Si(100) (2×1) reconstructed surface with every dimer atom capped by one Cl, reaction Hf(MeCp)2Me(OMe) → HfC13H17O(Cl)* + CH3* (in which the surface's Si-Cl bond parts, with what it took from the surface in brackets; Hf(MeCp)2Me(OMe) = methoxo(methyl)bis(methylcyclopentadienyl)hafnium), in-plane cell area 1.18 nm² | HSE06-D3(BJ)//r2SCAN+rVV10 (remark: not checked against measurements; a product has no bond to the surface, and might desorb) | reaction energy (from the separated reactants to the adsorbed products): -1.90 eV
bare Ru(0001), reaction [C4H9S]* + AlH3(NMe3) → H* + [C4H9S]AlH2(NMe3) (AlH3(NMe3) = trihydrido(trimethylamine)aluminium) at a full inhibitor layer of butanethiol (bound by BuSH → C4H9S* + ½ H2; 5.7 per nm²), 1.57 nm² cell, gas at 10 Pa | transition-state theory on rev-vdW-DF2//r2SCAN+rVV10 (remark: not checked against measurements; from a constrained structure, not a true saddle; other bonds change too; the top may be a constrained point on the way into the layer; with estimated vibrations) | log10 of the net rate per site in s⁻¹, ignoring competing reactions (150 °C): -28.3 | log10 of the net rate per site in s⁻¹, ignoring competing reactions (250 °C): -22.9 | log10 of the net rate per site in s⁻¹, ignoring competing reactions (350 °C): -19.2
clean tungsten (110) surface, reaction [C5H7O2]* + WF6 → F* + [C5H7O2]WF5* at a full inhibitor layer of acetylacetone (enol) (bound by Hacac → C5H7O2* + ½ H2; 2.7 per nm²), in-plane cell area 1.48 nm² | rev-vdW-DF2//r2SCAN+rVV10 (remark: not checked against measurements) | transition-state energy (relative to the separated reactants): 1.02 eV | reaction energy (from the separated reactants to the adsorbed products): 0.03 eV
clean C54-TiSi2(001), reaction HfCp(OMe)3 → Hf(C5H5)(OMe)2* + OMe* (HfCp(OMe)3 = (cyclopentadienyl)trimethoxohafnium), supercell area 1.57 nm², p_gas = 10 Pa | transition-state theory on r2SCAN+rVV10 (remark: this method missed its lab check on sticking probabilities; other bonds change too; the slab has a lower form) | log10 of the prefactor of the reaction from the adsorbed state in s⁻¹ (250 °C): 12.5 | log10 of the rate constant of the reaction from the adsorbed state in s⁻¹ (250 °C): 7.7
amorphous MoO3 with 4.1 OH per nm² (a model of molybdenum's native oxide), carrying the product of Mo(MeCp)(CO)2(NO) → Mo(MeCp)(CO)(NO)* + CO, H2 adsorbed, in-plane cell area 1.46 nm² | transition-state theory on optB88-vdW//r2SCAN+rVV10 (remark: not checked against measurements; one patch of a glass that a learned potential made; the precursor's own reaction is doubtful) | log10 of the rate constant of molecular desorption in s⁻¹ (250 °C): 13.0 | log10 of the rate constant of molecular desorption in s⁻¹ (350 °C): 13.0 | log10 of the rate constant of molecular desorption in s⁻¹ (450 °C): 13.0
amorphous SiO2 with 4.1 OH per 100 Å² of surface, H2O adsorbed on a full inhibitor layer of (dimethylamino)dimethyl(octyl)silane (bound by SiMe2(nOct)(NMe2) + H* → SiC10H23* + C2H7N; 2.8 per nm²), in-plane cell area 1.45 nm² | optB88-vdW//r2SCAN+rVV10 (remark: r2SCAN+rVV10 missed its lab check on layers' densities and losses; one patch of a glass that a learned potential made; the reference surface relaxed to a lower form; the slab has a lower form) | molecular adsorption energy (negative if bound): -0.41 eV
hydroxylated m-ZrO2(-111) with 4.5 bridging OH/nm², H2O adsorbed on a full inhibitor layer of ethanol (bound by EtOH + OH* → C2H5O* + H2O; 4.5 per nm²), in-plane cell area 1.33 nm² | transition-state theory on r2SCAN+rVV10 (remark: this method missed its lab check on layers' densities and losses) | Arrhenius activation energy of molecular desorption (250 °C): 1.20 eV | log10 of the prefactor of molecular desorption in s⁻¹ (250 °C): 16.9 | log10 of the rate constant of molecular desorption in s⁻¹ (150 °C): 2.6 | log10 of the rate constant of molecular desorption in s⁻¹ (250 °C): 5.3 | log10 of the rate constant of molecular desorption in s⁻¹ (350 °C): 7.2 | log10 of the rate constant of molecular desorption in s⁻¹ (450 °C): 8.5
clean TiN (100) facet, RuO4 adsorbed on a full inhibitor layer of octylphosphonic acid (bound by OctPO3H2 → PC8H18O3* + ½ H2; 5.0 per nm²), less one molecule per cell,, in-plane cell area 1.78 nm² | optB88-vdW//r2SCAN+rVV10 (remark: not checked against measurements; its electronic state is in doubt) | molecular adsorption energy (negative if bound): -4.45 eV
amorphous Si3N4 with 4.3 NH2 and 4.3 NH per nm², reaction Ru(tmm)(CO)3 → Ru(tmm)(CO)2* + CO (Ru(tmm)(CO)3 = tricarbonyl(trimethylenemethane)ruthenium) at a full inhibitor layer of phenol (bound by phenol → C6H5O* + H*; 1.7 per nm²), less one molecule per cell,, 1.16 nm² cell | HSE06-D3(BJ)//r2SCAN+rVV10 (remark: not checked against measurements; its edge-sharing tetrahedra may be unusually reactive; one patch of a glass that a learned potential made; the slab has a lower form) | reaction energy (from the separated reactants to the adsorbed products): -0.01 eV | reaction energy (from the separated reactants to the separated products): 0.23 eV
bare cubic TaN(100), distorted, acetylacetone (enol) adsorbed, 1.54 nm² cell | r2SCAN+rVV10 (remark: not checked against measurements; a structure isn't fully relaxed; the ideal slab's distortion is peculiar to this cell) | molecular adsorption energy (negative if bound): -3.48 eV
amorphous HfO2 with 6.7 OH per 100 Å² of surface, trichloro(cyclopentadienyl)hafnium adsorbed on a full inhibitor layer of aniline (bound by aniline + OH* → C6H6N* + H2O; 4.2 per nm²), less one molecule per cell,, in-plane cell area 1.19 nm² | rev-vdW-DF2//r2SCAN+rVV10 (remark: not checked against measurements; one patch of a glass that a learned potential made) | molecular adsorption energy (negative if bound): -0.64 eV
bare NiSi(010), in the setting Pnma, whose b is the shortest axis, reaction C4H9S* → C4H9* + S* at a full inhibitor layer of butanethiol (bound by BuSH → C4H9S* + H*; 4.4 per nm²), 1.13 nm² cell | transition-state theory on rev-vdW-DF2//r2SCAN+rVV10 (remark: r2SCAN+rVV10 missed its lab check on layers' densities and losses; a lower path may exist; the products may lie far above their lowest places; the slab has a lower form; with estimated vibrations) | log10 of the reverse rate constant in s⁻¹ (250 °C): 8.8
clean molybdenum (110) surface, reaction InCp → In* + C5H5* (InCp = (cyclopentadienyl)indium) at a full inhibitor layer of (dimethylamino)trimethylsilane (bound by SiMe3(NMe2) → SiC5H14N* + ½ H2; 2.0 per nm²), in-plane cell area 1.54 nm² | r2SCAN+rVV10 (remark: not checked against measurements; the inhibitors move aside, over an unknown barrier) | reaction energy (from the separated reactants to the adsorbed products): -2.05 eV
bare Cu(111), reaction Si(OH)(OtBu)3 → C12H27O4Si* + H* (by O-H scission; Si(OH)(OtBu)3 = tris(tert-butoxy)(hydroxy)silane) at a full inhibitor layer of butanethiol (bound by BuSH → C4H9S* + ½ H2; 6.1 per nm²), 1.48 nm² cell, gas at 10 Pa | transition-state theory on r2SCAN+rVV10 (remark: not checked against measurements; a structure isn't fully relaxed; a surface atom is drawn up, over an unknown barrier; an inhibitor lifts off the surface, over an unknown barrier; from a constrained structure, not a true saddle; includes a rearrangement of the surface; the final products' energy is unknown; with estimated vibrations) | log10 of the net rate per site in s⁻¹, ignoring competing reactions (150 °C): -52.1 | log10 of the net rate per site in s⁻¹, ignoring competing reactions (250 °C): -42.5 | log10 of the net rate per site in s⁻¹, ignoring competing reactions (350 °C): -35.9
amorphous Al2O3 with 7.2 OH per 100 Å² of surface, reaction Mo(CO)6 → Mo(CO)5* + CO at a full inhibitor layer of trimethoxy(phenyl)silane (bound by SiPh(OMe)3 + H* → SiC8H11O2* + CH4O; 1.8 per nm²), in-plane cell area 1.11 nm² | HSE06-D3(BJ)//r2SCAN+rVV10 (remark: not checked against measurements; one patch of a glass that a learned potential made; the slab has a lower form) | transition-state energy (relative to the separated reactants): 1.35 eV | activation barrier (from the adsorbed state): 1.96 eV | reaction energy (from the separated reactants to the adsorbed products): 1.31 eV | reaction energy (from the separated reactants to the separated products): 0.82 eV
native oxide of tungsten, modeled as amorphous WO3 with 4.1 OH per nm², reaction O-H* + HfCl4 → O-HfCl3* + HCl at a full inhibitor layer of butylphosphonic acid (bound by BuPO3H2 + OH* → PC4H10O3* + H2O; 1.4 per nm²), supercell area 1.46 nm², p_gas = 10 Pa | transition-state theory on rev-vdW-DF2//r2SCAN+rVV10 (remark: not checked against measurements; one patch of a glass that a learned potential made; with estimated vibrations) | log10 of the net rate per site in s⁻¹, ignoring competing reactions (150 °C): 1.6 | log10 of the net rate per site in s⁻¹, ignoring competing reactions (250 °C): 1.2 | log10 of the net rate per site in s⁻¹, ignoring competing reactions (350 °C): 1.0